- La4PdAl in P21/m: r2SCAN formation energy from the elements -0.41 eV/atom